Crystal, Symmetry, System, Method, Density of states within about 0.4 eV of the Fermi level [states/eV per atom]
SnTiSe4, P-3m1, "Ti-site Sb (Sb_Ti), 1/4 substitution", PBE+D3(BJ), 0.239